Simulation summary

| Compound | System | Theory | Remark | Result |
|---|---|---|---|---|
| bare amorphous Al2O3 | O atom (in OH; bonded to H, and to Al of the surface; accepting an H bond from O) of reacted H2O (split into OH (on Al) and H (on O)), coverage 0.90 per nm² | PBEsol ΔSCF on r²SCAN+rVV10 geometries | not checked against measurements; one small patch, and a learned potential made the glass; other products may be lower | ΔE_B(O 1s) relative to O bound to 2 H in H2O(g) -1.97 eV |
| the gas-phase ion-pair formation e⁻ + SiF2Cl2 → SiF2Cl⁺ + Cl⁻ + e⁻ | - | CCSD(T)//ωB97X-D3(BJ) | not checked against measurements | reaction threshold energy from thermochemistry at 0 K 9.94 eV |
| low-cristobalite SiO2(101) with 4.9 single silanol groups per square nanometre | reaction O-InMe2* + O3 → O-InMe(OOOMe)* (oxidant's insertion; following O-H* + InMe3 → O-InMe2* + CH4; the grafted In is bonded to one O and one OH of the surface), 1.63 nm² surface cell | transition-state theory on HSE06-D3(BJ)//r²SCAN+rVV10 | not checked against measurements; one determinant describes ozone poorly; the surface has already gained unpaired spins | log10(k/s⁻¹) from the adsorbed state at 100 °C 11.6; log10(k/s⁻¹) from the adsorbed state at 200 °C 11.8; log10(k/s⁻¹) from the adsorbed state at 300 °C 12.0; log10(k/s⁻¹) from the adsorbed state at 400 °C 12.1 |
| loss of the cyclic C(CHCH3)CHCHCHCHCH ligand from adsorbed Mo(cyclo-C(CHCH3)CHCHCHCHCH) to the Mo(110) surface, leaving Mo* | - | optB88-vdW//rev-vdW-DF2 | this method puts whole depositions too far uphill | reaction energy with each species adsorbed separately -0.22 eV |
| isolated Ga⁰–Nb⁰ atom pair | lowest electronic state located, positive if the negative end points away from Nb | scalar-relativistic r²SCAN | - | dipole moment at a separation of 1.3 Å 4.67 D; dipole moment at a separation of 1.4 Å 4.42 D; dipole moment at a separation of 1.5 Å 3.04 D; dipole moment at a separation of 1.6 Å 3.02 D; dipole moment at a separation of 1.8 Å 2.73 D; dipole moment at a separation of 2 Å 1.01 D |
| ring cleavage of surface-bound cyclo[CCCH(O)CHCHCH] to give the open-chain species CHCHCHCCCHO* on Ir(211) | - | RPBE//rev-vdW-DF2 | - | E_a from the adsorbed reactant 0.85 eV |
| reaction SiH2(CF3)(g) → SiH(CF3)(g) + H(g) | - | B2GP-PLYP-D3(BJ)//ωB97X-D3(BJ) | not checked against measurements | ΔE_diss(0 K) 2.84 eV |
| InGaZnO4 in the amorphous state | O atom (bonded to 1 In, 1 Ga and 2 Zn; to 1 In and 3 Zn without the defect; 3.68 Å from the defect) at an O vacancy holding two H (charge +2; as one H on metal and a hydroxyl; the missing O was bonded to 1 In and 2 Ga; nearest metals Ga at 1.9 Å, Ga at 2.1 Å, In at 2.3 Å, Zn at 2.9 Å and Zn at 3.1 Å) | DFT (r2SCAN) | not checked against measurements; a learned potential made the glass; includes a lasting rearrangement of the glass; without the cell's charged background, about 0.2 eV higher per unit of positive charge; with the core hole its sign may differ | O 1s binding energy shift without final-state effects, relative to the O average in the defect-free film -0.12 eV; initial-state ΔBE(O 1s) vs. the same atom without the defect 0.10 eV |
| gaseous Mo(C2H4)⁻ | quartet, anion of: (ethylene)molybdenum | PBE0-D3(BJ)//ωB97X-D3(BJ) | a ground state's spin is unsure | ΔE_elec(sextet − quartet) -0.07 eV |
| non-crystalline MoO3 bearing 4.1 surface OH per nm² as a stand-in for the native oxide of Mo metal in comparison with non-crystalline SiO2 bearing 4.1 surface OH per nm² | initial uptake of tricarbonyl(trimethylenemethane)ruthenium after the inhibitor trimethoxy(propyl)silane (100 Pa; a layer with a one-molecule gap in each cell wherever it stays), precursor partial pressure 10 Pa | transition-state theory on HSE06-D3(BJ)//r²SCAN+rVV10 (no better than guessing on published processes) | r2SCAN+rVV10 missed its lab check on sticking probabilities; first steps on ideal surfaces, not a film's selectivity; one patch of a glass that a learned potential made; the reference surface relaxed to a lower form; the slab has a lower form; this approach missed its lab check on selectivity; uptake on oxidised Mo is rough | orders of magnitude in uptake-rate ratio, oxidized Mo over SiO2, at 150 °C 2.9 |
| gas-phase dissociative electron attachment e⁻ + ZnH(OtBu) → Zn(OtBu) + H⁻ | - | r²SCAN-D4//ωB97X-D3(BJ) | not checked against measurements | reaction threshold energy from thermochemistry at 0 K 2.68 eV |
| gas-phase ion-pair formation e⁻ + Me2SO2 → CH3SO2⁻ + CH3⁺ + e⁻ | parent molecule: dimethyl sulfone | B2GP-PLYP-D3(BJ)//ωB97X-D3(BJ) | not checked against measurements | reaction threshold energy from thermochemistry at 0 K 10.30 eV |